{"formula": "La6P3Se2S", "sg": "C2/m, monoclinic", "xc": "r2SCAN+rVV10", "elastic constant (C44) [GPa]": 78.5, "elastic constant (C55) [GPa]": 36.8, "elastic constant (C66) [GPa]": 32.2, "elastic constant (C15) [GPa]": 22.1, "elastic constant (C25) [GPa]": -11.6, "elastic constant (C35) [GPa]": -8.5}
{"formula": "Cu6Zn2Ge", "sg": "P-1, triclinic", "xc": "r2SCAN", "elastic constant (C44) [GPa]": 35.1, "elastic constant (C55) [GPa]": 31.5, "elastic constant (C66) [GPa]": 52.0, "elastic constant (C14) [GPa]": -0.2, "elastic constant (C15) [GPa]": -30.7, "elastic constant (C16) [GPa]": -2.1}